Task: estimate the PET-OMat-S (machine-learned potential) result for Rb2SnH6 [Fm-3m, No. 225].
Answer: isotropic aggregate V_P 2.559 km s⁻¹, speed of sound (shear waves, polycrystal) 1.425 km s⁻¹ and Debye temperature Θ_D from the average sound velocity 179.5 K